First-principles data

With binary-encounter-Bethe (BEB) theory on G0W0 levels//ωB97X-D3(BJ), we obtain for gaseous GeCl2(OEt) (name: dichloro(ethoxo)germanium) (remark: not checked against measurements) a total electron-impact ionization cross section at 10 eV of 0.0565 Å², a total electron-impact ionization cross section at 12 eV of 0.319 Å², a total electron-impact ionization cross section at 15 eV of 2.22 Å², a total electron-impact ionization cross section at 20 eV of 6.23 Å², a total electron-impact ionization cross section at 30 eV of 11.9 Å² and a total electron-impact ionization cross section at 50 eV of 16.5 Å².
With transition-state theory on r2SCAN+rVV10, we obtain for the reaction Si-N + H2S → Si-SH + H-N of one molecule with one Si-N bond in amorphous SiOCN with 11 at.% H (Si40O40N18C10H14 model) (a single 1.81 Å bond taken as typical, Si under attack has 2 Si–O and 2 Si–N bonds, leaving N bridges 3 Si with angles of 106° and 127° to the attacked bond) (remark: not checked against measurements; the glass is a bond-switching model; no tunnelling or back reaction) a log10 of the prefactor in s⁻¹ (including the zero-point term, 25 °C) of 12.5, a log10 of the rate constant in s⁻¹ (once the molecule is beside the bond, 400 °C) of -6.5, a log10 of the rate per bond in s⁻¹ (in equilibrium with the gas at 1 bar, 400 °C) of -11.2, a log10 of the prefactor in s⁻¹ (including the zero-point term, 400 °C) of 11.9, a log10 of the rate constant in s⁻¹ (once the molecule is beside the bond, 900 °C) of 1.1 and a log10 of the rate per bond in s⁻¹ (in equilibrium with the gas at 1 bar, 900 °C) of -4.3.
With harmonic transition-state theory on optB88-vdW//rev-vdW-DF2, we obtain for surface decomposition of AlH2Cl* to AlHCl* + H* on the Al termination of NiAl(100) (remark: the same calculation in rev-vdW-DF2 missed its lab check on barriers) a log10 of the forward rate constant in s⁻¹ (200 °C) of 9.4, a log10 of the forward rate constant in s⁻¹ (300 °C) of 10.1, a log10 of the forward rate constant in s⁻¹ (400 °C) of 10.6, a log10 of the backward rate constant in s⁻¹ (300 °C, per site at unit coverages) of 8.1 and a log10 of the reaction probability per collision from the gas (300 °C) of 0.0.
Calculations on hydrogen interstitial (H_i) in amorphous In-Si oxide with In:Si = 14:1 (independent structural model 6 with 152 atoms) with r2SCAN + transition-state theory (remark: a learned potential made the glass; the activation energy is too high, to judge by measurements on In-Ga-Zn oxides) yield a log10 of the defect's diffusivity in cm²/s (charge +1, at 100 °C) of -19.6, a log10 of the defect's diffusivity in cm²/s (charge +1, at 200 °C) of -15.8, a log10 of the defect's diffusivity in cm²/s (charge +1, at 300 °C) of -13.3 and a log10 of the defect's diffusivity in cm²/s (charge +1, at 400 °C) of -11.5.
With RPBE//r2SCAN+rVV10, we obtain for the removal of one surface atom as GeF4(g) on initially bare rutile GeO2(110), after replacing 8.4 O per nm² by 2 F each (1.07 nm² cell) (remark: not checked against measurements; an upper bound; sensitive to the slab's thickness) a removal energy (at the easiest site found, with any ligands taken from the surface) of -0.13 eV.
Calculations on a Hf atom (bonded to 4 N, and to N of the surface) of intact adsorbed Hf(NMe2)4 on bare cubic TaN(100), distorted (coverage 0.65 per nm²) with r2SCAN on r2SCAN+rVV10 geometries (remark: the thin slab distorts; the surface is metastable, as it has a lower form) yield a Bader charge of Hf (ground state) of 2.30 e, a Bader charge of Hf (with the core hole, counting its charge) of 2.06 e and an adsorbate's gain of Bader electrons with the core hole (which overstates the charge transfer) of 1.06.
Calculations on an O atom (bonded to 3 Ga; 2.68 Å from the defect) at an O vacancy with one H 2.9 Å away (charge -1; as H on metal; the missing O was bonded to 4 Ga; the metals nearest to the vacant site are Ga at 1.4 Å, Ga at 1.5 Å, Ga at 2.4 Å, Ga at 3.5 Å and Ga at 3.8 Å) in amorphous In-Ga oxide (In:Ga = 1:5) with HSE06 on r2SCAN geometries (remark: such values missed their lab check; a learned potential made the glass; metals trap two of the electrons, and in HSE06 such forms are almost never as stable as charge +1) yield a quadrupole coupling C_Q of ¹⁷O of 5.72 MHz.
With r2SCAN+rVV10, we obtain for the etch step (*Ge)2(*GeCl)SiCl + Cl2(g) → (*Ge)(*GeCl)SiCl2 + *GeCl (Cl2 breaking the Si-Ge back bond; Ge in place of three of the site's Si neighbours) on (2×1) Si(100) with one chlorine atom chemisorbed on each atom of the surface dimers (computational cell spanning 1.18 nm² in the surface plane) a zero-point correction to the adsorption energy before reaction of 0.01 eV and a zero-point correction to the reaction energy (from the separated reactants to the product) of 0.04 eV.
With HSE06 on r2SCAN geometries, we obtain for an O atom (bonded to 1 In and 2 Ga; 1.88 Å from the defect) at interstitial H (charge +1; as a hydroxyl; nearest metals Zn at 2.6 Å, Ga at 2.8 Å, In at 2.8 Å, In at 2.8 Å and Ga at 2.9 Å) in amorphous 2:1:3 indium-gallium-zinc oxide (remark: such values missed their lab check; a learned potential made the glass; includes a lasting rearrangement of the glass) a quadrupole coupling C_Q of ¹⁷O of 4.45 MHz.
With rev-vdW-DF2//r2SCAN+rVV10, we obtain for octafluorocyclobutane adsorbed on hydroxylated β-Ga2O3(010), with 5.8 terminal OH and 5.8 bridging OH per nm² (molecularly adsorbed at 0.73 per nm²) (remark: not checked against measurements) an adsorption energy (negative if bound) of -0.39 eV.
Calculations on an I atom (bonded to 3 La of the surface) of reacted SiH2I2 (split into H2ISi (on La and O) and I (on La)) on bare hexagonal La2O3(0001) (coverage 0.83 per nm²) with r2SCAN on r2SCAN+rVV10 geometries (remark: other products may be lower) yield a Bader charge of I (ground state) of -0.73 e.
Calculations on a single Ni adatom at a close-packed step of Ta(110) with r2SCAN+rVV10 (remark: this method missed its lab check on barriers; the program warned about an electronic state; the slab's magnetism may be an artefact) yield a hopping barrier on the upper terrace of 0.515 eV, a barrier for descending the step by a hop, from its upper edge of 1.235 eV, a Ehrlich-Schwoebel barrier by a hop (descent saddle less terrace saddle) of 0.815 eV, a barrier for descending the step by exchange, from its upper edge of 0.748 eV and a Ehrlich-Schwoebel barrier by exchange (descent saddle less terrace saddle) of 0.327 eV.